DFT results

Calculations on trigonal Ga2Cu2LaCa in P-3m1 with r²SCAN yield an average net Bader charge per Ca atom of 1.40 e, an average net Bader charge per La atom of 1.45 e, an average net Bader charge per Cu atom of -0.73 e and an average net Bader charge per Ga atom of -0.69 e.
Calculations on ZrNi2Ge3 in I4/mmm with r²SCAN yield an average net Bader charge per Zr atom of 1.67 e, an average net Bader charge per Ni atom of -0.54 e and an average net Bader charge per Ge atom of -0.20 e.
Calculations on monoclinic CuRh2La2 in C2/c with r²SCAN yield an average net Bader charge per La atom of 1.31 e, an average net Bader charge per Rh atom of -1.11 e and an average net Bader charge per Cu atom of -0.40 e.
Calculations on monoclinic Li3BO3 in P21/c with r²SCAN yield an average net Bader charge per Li atom of 0.89 e, an average net Bader charge per B atom of 2.40 e and an average net Bader charge per O atom of -1.69 e.
With r2SCAN+rVV10, we obtain for orthorhombic UTeO5 in Pbcm an average net Bader charge per U atom of 3.07 e, an average net Bader charge per Te atom of 2.47 e and an average net Bader charge per O atom of -1.11 e.
With r²SCAN, we obtain for orthorhombic CrHo2S4 in Pca21 an average net Bader charge per Ho atom of 1.97 e, an average net Bader charge per Cr atom of 1.22 e and an average net Bader charge per S atom of -1.29 e.
With r²SCAN, we obtain for C36 Cr2Ti an average net Bader charge per Ti atom of 1.28 e and an average net Bader charge per Cr atom of -0.64 e.
With r²SCAN, we obtain for orthorhombic Al4Ni2LuCa in Amm2 an average net Bader charge per Ca atom of 1.31 e, an average net Bader charge per Lu atom of 1.53 e, an average net Bader charge per Ni atom of -3.07 e and an average net Bader charge per Al atom of 0.82 e.